Simulation summary

Formula; Symmetry; Case; lab value; Method; Remark; Result
NaSrHgBi; F4̄3m, #216; -; -; rev-vdW-DF2; -; computed Eg (direct) 0.371 eV
K2TiRuC6; Fm-3m; on the lattice of K2TiRuO6; -; HSE06; -; computed band gap Eg 0.00 eV
LaInAlSn; Pmmm, #47; -; -; PBEsol; -; intrinsic resistivity at 300 K 15.6 μΩ·cm
MgIn₂SiO₆; R3̄, #148; -; -; RS-DDH; -; computed band gap Eg 4.59 eV
Ga2PSb; R3m; +1.2% biaxial strain in the (0001) plane; -; PBEsol; -; "strain energy 2.976 meV per atom; direction-averaged in-plane stress σip (positive for tension) 1.611 GPa"
KNa₂Sb; Fm3̄m, #225; (001) plane strained biaxially by +1.6%; KNa2Sb (cubic, AlCu2Mn type, Fm-3m): band gap 1.0 eV (p-type); GW (G0W0 from PBE); -; computed band gap Eg 1.45 eV
Hf2SnS3Se3; P3m1; -1.5% biaxial strain in the (0001) plane; -; r2SCAN+D3(BJ); without LO-TO splitting; highest phonon wavenumber at q = 0 (without LO–TO splitting) 361 cm⁻¹
Co2NbSi2; I4/mmm; on the lattice of Co2HfSi2; -; HSE12s; -; computed band gap Eg 0.00 eV
TaGe2; I4/mmm; -; -; optB88-vdW; -; ΔEf -0.02 eV per atom
AsNO; Cc, #9; -; -; HSE06; -; "ρ 3.829 g/cm³; ⟨dNN⟩ 1.726 Å; a-axis lattice constant 7.047 Å; length of lattice vector b 7.082 Å; c-axis length 4.929 Å; ∠(a, c) of the conventional cell 132.3 deg"
CaZnAsF; P4/nmm, #129; -; -; r2SCAN; -; ΔEf -2.07 eV per atom
LiZnPO₄; I4̄, #82; -; -; PBEsol; -; "mh* (harmonic average over directions) 2.741 m0; Voigt–Reuss–Hill shear modulus 28.39 GPa; polycrystalline Young's modulus (Hill) 74.42 GPa; elastic tensor component C11 93.10 GPa; elastic tensor component C12 40.77 GPa"
LaZnSi; P6₃/mmc, #194; -; -; r2SCAN; -; computed band gap Eg 0.00 eV
Cd₅ZnS₂Te₄; P3m1, #156; -; -; PBEsol; -; "Voigt–Reuss–Hill shear modulus 15.86 GPa; polycrystalline Young's modulus (Hill) 42.78 GPa; elastic tensor component C11 71.75 GPa; elastic tensor component C12 34.79 GPa; elastic tensor component C13 32.33 GPa; elastic tensor component C33 81.74 GPa"
RuPdZn₂; Fm3̄m, #225; -; -; HSE06; -; computed band gap Eg 0.00 eV
Mo3Pd; Pm-3n; -; -; HSE06; -; computed band gap Eg 0.00 eV
Cd₂Hg₅Te₇; R3m, #160; -; -; HSE06; -; computed band gap Eg 0.23 eV
SnHg2ZnS4; I-42m; -; -; HSE06; -; ΔEf -0.36 eV per atom
Ca2IrH5; I4mm; on the lattice of Sr2IrH5; -; PBEsol; without LO-TO splitting; highest phonon wavenumber at q = 0 (without LO–TO splitting) 1951 cm⁻¹
PdCu₄Bi; F4̄3m, #216; -; -; r2SCAN; without LO-TO splitting; highest phonon wavenumber at q = 0 (without LO–TO splitting) 293 cm⁻¹
MgScIrNi; F4̄3m, #216; -; -; vdW-DF-cx; without LO-TO splitting; highest phonon wavenumber at q = 0 (without LO–TO splitting) 331 cm⁻¹
GdNiO₃; R3̄c, #167; -; -; PET-OMat-S (machine-learned potential); -; V/N 11.0 Å³/atom
GaNbO₄; Cmcm, #63; -; -; vdW-DF-C09; -; mh* (harmonic average over directions) 1.473 m0
β1-Cu₃Al; -; ε_[111] = +0.75%, uniaxial; -; PET-OMat-S (machine-learned potential); -; "strain energy 0.507 meV per atom; applied uniaxial stress (σ > 0 for tension) 1.755 GPa"
Ta₂CuAl; I4/mmm, #139; -; -; MS-B86bl; -; "near-Fermi-level density of states (DOS, window half-width ≈ 0.2 eV) 0.445 states/eV per atom; Fermi-surface average of vF 5.427 10⁵ m/s"
LaZnSbN; R3m, #160; constrained to the LaZnAsN lattice; -; HSEsol+SOC; -; "near-Fermi-level density of states (DOS, window half-width ≈ 0.2 eV) 0.316 states/eV per atom; Fermi-surface average of vF 6.183 10⁵ m/s"
IrSF; P3m1, #156; at 4 GPa; -; vdW-DF-C09; -; lowest q = 0 optical phonon frequency ν_opt (minus sign if imaginary) 266.2 cm⁻¹
SnPtS₂Se₂; P3̄m1, #164; (0001) plane strained biaxially by -1%; -; LDA; -; computed Eg (direct) 1.249 eV
Al₄InNPAs₃; Cm, #8; -; -; HSE06; -; computed band gap Eg 1.45 eV
Ba2SrAs2; P-3m1; -; -; r2SCAN; -; computed band gap Eg 0.71 eV
WPtAl₂; P4/mmm, #123; -; -; AM05+SOC; -; V/N 14.4 Å³/atom
VRu3; P63/mmc; -; -; MACE-MPA-0 (machine-learned potential); -; ΔEf -0.13 eV per atom